Calculated properties

r2SCAN predicts that an In atom (bonded to 5 O; 3.99 Å from the defect) at an O vacancy (charge 0; the missing O was bonded to 2 In and 1 Ga; nearest metals Ga at 1.5 Å, In at 1.8 Å, In at 2.3 Å, Ga at 3.4 Å and Ga at 3.4 Å) in amorphous InGaO_x (In/Ga = 1/2) (remark: such values missed their lab check, which had only other elements; a learned potential made the glass) has a ¹¹⁵In nuclear quadrupole coupling constant (C_Q) of 161 MHz and a quadrupole asymmetry parameter η of 0.72.
HSE06 on r²SCAN geometries predicts that an In atom (bonded to 5 O at 2.11 to 2.23 Å) in amorphous InZnO_x (In/Zn = 2/1) (quenched sample no. 3, free of defects) (remark: such values missed their lab check, which had only other elements; a learned potential made the glass) has a ¹¹⁵In nuclear quadrupole coupling constant (C_Q) of 278 MHz.
LAK on r²SCAN geometries predicts that an In atom (bonded to 5 O; 3.61 Å from the defect) at interstitial H (charge -1; as H on metal; nearest metals Zn at 1.6 Å, Zn at 1.6 Å, In at 2.9 Å, In at 2.9 Å and In at 3.2 Å) in amorphous InZnO_x (In/Zn = 1/1) (remark: such values missed their lab check, which had only other elements; a learned potential made the glass; usually not the lowest form at this charge; includes a lasting rearrangement of the glass) has a ¹¹⁵In nuclear quadrupole coupling constant (C_Q) of 190 MHz.
LAK on r²SCAN geometries predicts that an In atom (with a share of the trapped electrons; neighbours O at 2.12, 2.13 and 2.14 Å; nearest metal In at 2.88 Å; 1.76 Å from the defect) at an O vacancy (charge 0; the missing O was bonded to 3 In; nearest metals In at 1.8 Å, In at 2.0 Å, In at 2.6 Å, In at 3.5 Å and In at 3.8 Å) in amorphous In2O3 (remark: such values missed their lab check, which had only other elements; a learned potential made the glass; the structure isn't a minimum in HSE06) has a ¹¹⁵In nuclear quadrupole coupling constant (C_Q) of -221 MHz and a quadrupole asymmetry parameter η of 0.37.
LAK on r²SCAN geometries predicts that an In atom (bonded to 6 O; 3.56 Å from the defect) at interstitial H (charge -1; as H on metal; nearest metals In at 1.8 Å, In at 2.3 Å, Ga at 2.4 Å, Ga at 2.6 Å and Ga at 2.9 Å) in amorphous InGaO_x (In/Ga = 3/1) (remark: such values missed their lab check, which had only other elements; a learned potential made the glass; it may ionize in a larger cell; usually not the lowest form at this charge) has a ¹¹⁵In nuclear quadrupole coupling constant (C_Q) of 155 MHz.
r2SCAN gives an In atom (bonded to 6 O; 3.57 Å from the defect) at an O vacancy holding one H (charge +1; as H on metal; the missing O was bonded to 1 In and 2 Ga; nearest metals Ga at 2.0 Å, In at 2.1 Å, Ga at 2.2 Å, Ga at 3.1 Å and In at 3.6 Å) in amorphous In-Ga-Zn oxide (In:Ga:Zn = 1:4:1) (remark: such values missed their lab check, which had only other elements; a learned potential made the glass) a ¹¹⁵In nuclear quadrupole coupling constant (C_Q) of 134 MHz and a quadrupole asymmetry parameter η of 0.44.
r2SCAN predicts that an In atom (bonded to 6 O; 3.51 Å from the defect) at interstitial H (charge +1; as a hydroxyl; nearest metals Ga at 2.4 Å, Zn at 2.6 Å, Ga at 2.7 Å, Ga at 3.3 Å and In at 3.4 Å) in amorphous phase of In-Ga-Zn-O with 1:2:1 cation stoichiometry (remark: such values missed their lab check, which had only other elements; a learned potential made the glass) has a ¹¹⁵In nuclear quadrupole coupling constant (C_Q) of 207 MHz and a quadrupole asymmetry parameter η of 0.20.
LAK on r²SCAN geometries gives an In atom (bonded to 6 O; 3.88 Å from the defect) at an O vacancy (charge +2; the missing O was bonded to 4 In; nearest metals In at 2.2 Å, In at 2.6 Å, In at 2.7 Å, In at 3.1 Å and In at 3.6 Å) in amorphous phase of In-Ga-Zn-O with 3:1:1 cation stoichiometry (remark: such values missed their lab check, which had only other elements; a learned potential made the glass) a ¹¹⁵In nuclear quadrupole coupling constant (C_Q) of 167 MHz.
LAK on r²SCAN geometries predicts that an In atom (bonded to 6 O; to 5 O without the defect; 3.74 Å from the defect) at an O vacancy holding one H (charge -1; as H on metal; the missing O was bonded to 2 In and 2 Ga; nearest metals In at 1.6 Å, In at 2.0 Å, Ga at 2.2 Å, Ga at 3.0 Å and Ga at 3.3 Å) in amorphous InGaO_x (In/Ga = 2/1) (remark: such values missed their lab check, which had only other elements; a learned potential made the glass; it may ionize in a larger cell; metals trap two of the electrons, and in HSE06 such forms are almost never as stable as charge +1; includes a lasting rearrangement of the glass) has a ¹¹⁵In nuclear quadrupole coupling constant (C_Q) of 155 MHz.
HSE06 on r²SCAN geometries predicts that an In atom (bonded to 5 O; 3.81 Å from the defect) at an O vacancy (charge +2; the missing O was bonded to 3 In and 1 Zn; nearest metals In at 2.2 Å, In at 2.3 Å, Zn at 2.7 Å, In at 2.7 Å and In at 3.4 Å) in amorphous In-Zn oxide (In:Zn = 5:1) (remark: such values missed their lab check, which had only other elements; a learned potential made the glass; the sign means little, as η is near 1) has a ¹¹⁵In nuclear quadrupole coupling constant (C_Q) of 186 MHz.
LAK on r²SCAN geometries gives an In atom (bonded to 5 O; to 6 O without the defect; 2.89 Å from the defect) at an O vacancy holding one H (charge +1; as H on metal; the missing O was bonded to 3 In; nearest metals In at 2.1 Å, In at 2.2 Å, In at 2.9 Å, In at 3.7 Å and In at 3.7 Å) in amorphous In-Ga-Zn oxide (In:Ga:Zn = 4:1:1) (remark: such values missed their lab check, which had only other elements; a learned potential made the glass) a ¹¹⁵In nuclear quadrupole coupling constant (C_Q) of -274 MHz.
LAK on r²SCAN geometries predicts that an In atom (bonded to 4 O; 3.79 Å from the defect) at interstitial H (charge +1; as a hydroxyl; nearest metals In at 2.4 Å, In at 2.6 Å, In at 2.7 Å, In at 2.8 Å and In at 3.1 Å) in amorphous In-Ga-Zn oxide (In:Ga:Zn = 10:1:1) (remark: such values missed their lab check, which had only other elements; a learned potential made the glass) has a ¹¹⁵In nuclear quadrupole coupling constant (C_Q) of -213 MHz.